Q: What does r²SCAN+U give for monoclinic Pb₂Cu(BO₃)₂ [P2₁/c]?
A: The B–O nearest-neighbor distance is 1.37 Å, the Cu–O nearest-neighbor distance is 1.93 Å and the Pb–O nearest-neighbor distance is 2.42 Å.

Task: estimate the r²SCAN result for tetragonal Sc₂Pd₆B [P4/mmm].
Answer: Pd–B nearest-neighbor distance 2.05 Å, smallest palladium–palladium separation d_min 2.79 Å and Sc–Pd nearest-neighbor distance 2.79 Å

Task: estimate the r²SCAN result for hexagonal LaNb₆Sn₆ [P6/mmm].
Answer: smallest niobium–niobium separation d_min 2.91 Å, Nb–Sn nearest-neighbor distance 2.93 Å and La–Sn nearest-neighbor distance 3.22 Å

Task: estimate the r²SCAN+rVV10 result for rhombohedral SiP₂Se₆ [R3].
Answer: smallest phosphorus–phosphorus separation d_min 2.19 Å, P–Se nearest-neighbor distance 2.21 Å and Si–Se nearest-neighbor distance 2.48 Å

Task: estimate the r²SCAN result for tetragonal HfVSn [P4/nmm].
Answer: V–Sn nearest-neighbor distance 2.76 Å, smallest vanadium–vanadium separation d_min 2.76 Å and Hf–Sn nearest-neighbor distance 2.89 Å

Q: What does r²SCAN+rVV10 give for LiPb2BiO4 [Pmmn]?
A: The Li–O nearest-neighbor distance is 1.99 Å, the Bi–O nearest-neighbor distance is 2.12 Å and the Pb–O nearest-neighbor distance is 2.17 Å.

Task: estimate the r²SCAN+rVV10 result for FeZr6Cl14 [Cmce].
Answer: Fe–Zr nearest-neighbor distance 2.38 Å and Zr–Cl nearest-neighbor distance 2.53 Å

Q: What does r²SCAN+U give for monoclinic CaFe₂(HPO₄)(PO₄)₂ [P2₁/c]?
A: The H–O nearest-neighbor distance is 0.98 Å, the P–O nearest-neighbor distance is 1.50 Å, the Fe–O nearest-neighbor distance is 1.92 Å and the Ca–O nearest-neighbor distance is 2.38 Å.

Task: estimate the r²SCAN result for La3Ag2Si4 [C2/m].
Answer: smallest silicon–silicon separation d_min 2.39 Å, Ag–Si nearest-neighbor distance 2.51 Å and La–Si nearest-neighbor distance 3.18 Å

Q: What does r²SCAN+rVV10 give for orthorhombic Sr₈As₃P₂ [Cmmm]?
A: The Sr–P nearest-neighbor distance is 3.06 Å and the Sr–As nearest-neighbor distance is 3.07 Å.

Q: What does r²SCAN give for trigonal Tl₂Pb₂Ge₂O₇ [P3̄m1]?
A: The Ge–O nearest-neighbor distance is 1.75 Å, the Pb–O nearest-neighbor distance is 2.20 Å and the Tl–O nearest-neighbor distance is 2.90 Å.

Task: estimate the r²SCAN+rVV10 result for monoclinic CsCeCl₅ [C2/c].
Answer: Ce–Cl nearest-neighbor distance 2.56 Å and Cs–Cl nearest-neighbor distance 3.54 Å

Q: What does r²SCAN+rVV10 give for triclinic KCu₂TeCl₈ [P1̄]?
A: The Cu–Cl nearest-neighbor distance is 2.22 Å, the Te–Cl nearest-neighbor distance is 2.50 Å and the K–Cl nearest-neighbor distance is 3.07 Å.

Task: estimate the r²SCAN result for tetragonal WCrCo₂ [P4/mmm].
Answer: Cr–Co nearest-neighbor distance 2.56 Å and W–Co nearest-neighbor distance 2.56 Å

Task: estimate the r²SCAN+rVV10 result for tetragonal LiNd₅Se₈ [I4̄].
Answer: Li–Se nearest-neighbor distance 2.90 Å and Nd–Se nearest-neighbor distance 2.95 Å

Q: What does r²SCAN give for MgCu3Al2 [P4/mmm]?
A: The Cu–Al nearest-neighbor distance is 2.52 Å and the Mg–Cu nearest-neighbor distance is 2.73 Å.

Task: estimate the r²SCAN+rVV10 result for FrLiMnS2 [I-4m2].
Answer: Li–S nearest-neighbor distance 2.42 Å, Mn–S nearest-neighbor distance 2.42 Å and Fr–S nearest-neighbor distance 3.70 Å

Q: What does r²SCAN+rVV10 give for tetragonal Ba₂RhSbN [P4/mmm]?
A: The Rh–N nearest-neighbor distance is 1.86 Å, the Ba–N nearest-neighbor distance is 3.01 Å and the Ba–Sb nearest-neighbor distance is 3.54 Å.

Task: estimate the r²SCAN result for orthorhombic NaTi₂N₃ [Cmcm].
Answer: Ti–N nearest-neighbor distance 1.86 Å and Na–N nearest-neighbor distance 2.24 Å

Q: What does r²SCAN+rVV10 give for monoclinic PtAu₃Bi₆ [P2₁/c]?
A: The Pt–Bi nearest-neighbor distance is 2.76 Å and the Au–Bi nearest-neighbor distance is 2.85 Å.

Q: What does r²SCAN give for orthorhombic SrInGe [Pnma]?
A: The In–Ge nearest-neighbor distance is 2.80 Å and the Sr–Ge nearest-neighbor distance is 3.25 Å.

Q: What does r²SCAN give for monoclinic In₈Sn₂Bi [C2/m]?
A: The In–Sn nearest-neighbor distance is 3.04 Å, the smallest indium–indium separation d_min is 3.07 Å and the In–Bi nearest-neighbor distance is 3.33 Å.

Q: What does r²SCAN give for rhombohedral W₂Be₁₇ [R3̄m]?
A: The smallest beryllium–beryllium separation d_min is 2.07 Å and the W–Be nearest-neighbor distance is 2.53 Å.

Q: What does r²SCAN+rVV10 give for rhombohedral ordered KI₀.₅Br₀.₅ [R3̄m]?
A: The K–Br nearest-neighbor distance is 3.31 Å and the K–I nearest-neighbor distance is 3.47 Å.